Simulation summary

r2SCAN predicts that Zr3P(312) surface (space group I-4, no. 82) has a surface energy of 1.9 J/m2.

r2SCAN+rVV10 with HSE06 band edges gives a film of cubic CdSe(110) on tetragonal AuBr(001) a valence offset (film less substrate) of -0.0723 eV and a conduction offset (film less substrate) of -1.19 eV.

r2SCAN+rVV10 gives hexagonal LiO(11-20) with a cubic AuZn(110) overlayer (remark: this method failed a lab check: work of separation) a work of separation of 2.77 J/m².

r2SCAN+rVV10 predicts that the interface between Fe(110) and corundum-type Al2O3(01−12) (remark: this method failed a lab check: a work of adhesion's change between two substrates) has a work of separation of 1.65 J/m², a work of adhesion (at most twice the metal's surface energy) of 1.65 J/m² and a contact angle of 115 degrees. Experimentally, Fe on Al2O3 has a work of adhesion of 0.81 J/m² (polycrystal, sintered at 1000 C in H2).

r2SCAN+rVV10 predicts that Ti3Si2 (space group P4/mbm, no. 127) (partner: Cu(111)) has a work of adhesion to Cu(111) by r2SCAN+rVV10 of 3.31 J/m², a wetting ratio with Cu(111) by r2SCAN+rVV10 of 0.89 and an energy of the interface with Cu(111) by r2SCAN+rVV10 of 0.94 J/m².

r2SCAN+rVV10 gives cubic Ti3AlC(100) with an orthorhombic PtSi(100) overlayer a work of separation of 3.22 J/m², a shortest distance across of 1.85 Å and a contact potential of 0.730 eV.

r2SCAN+rVV10 predicts that cubic ThP(100) with a cubic LaB6(111) overlayer has a work of separation of 1.27 J/m², a shortest distance across of 2.09 Å and a contact potential of 1.16 eV.

BEEF-vdW gives TcDyB2 (space group Pnma, no. 62) (compare: mixture) a formation energy in BEEF-vdW of -0.574 eV per atom, a spread of the formation energy over BEEF-vdW's ensemble of 0.061 eV per atom, a spread of the energy above the mixture of its competing phases of 26 meV per atom and a share of the ensemble in which it lies below the mixture of its competing phases of 89 %.